{"compound": "WMoO5", "space_group": "Amm2", "method": "r²SCAN", "atomic volume [A^3/atom]": 13.1}
{"compound": "lanthanum indium oxide", "space_group": "P21/m", "method": "r²SCAN", "remark": "without LO-TO splitting", "ω_max(Γ) [cm⁻¹]": 622}
{"compound": "NbY6Se12", "space_group": "R-3", "method": "MACE-MPA-0 (machine-learned potential)", "single-crystal elastic constant C44 [GPa]": 15.81, "Hill-averaged Poisson ratio": 0.363, "vL (polycrystal) [km s⁻¹]": 3.426, "polycrystalline transverse sound velocity [km s⁻¹]": 1.586, "θD from elastic constants [K]": 177.2}
{"compound": "ilmenite-type LN", "space_group": "R-3", "method": "PBEsol+DMFT", "computed energy band gap [eV]": 5.12, "measured": "LiNbO3 (R3c): optical gap 3.78 eV (single crystal, indirect, non-reduced crystal, optical absorption)"}
{"compound": "MgRb2I4", "space_group": "I4/mmm", "method": "TASK", "CBM effective mass [mₑ]": 0.68}
{"compound": "Sr4Mn4Sn3Ge", "space_group": "I4mm", "method": "GGA-PBEsol", "remark": "not the ground state", "D_calc [g/cm^3]": 5.429, "average nearest-neighbour interatomic distance [Å]": 2.842, "cell length a [Å]": 6.443, "cell length c [Å]": 14.72, "avg. distance from Sn to its 4 NNs [Å]": 2.742, "avg. distance from Ge to its 4 NNs [Å]": 2.541}
{"compound": "Mg3Zn2Ag3", "space_group": "P-62m", "method": "r²SCAN", "atomic volume [A^3/atom]": 17.7}
{"compound": "HfY2Mg3", "space_group": "P4/mmm", "method": "GGA-PBEsol", "remark": "without LO-TO splitting", "ω_max(Γ) [cm⁻¹]": 245}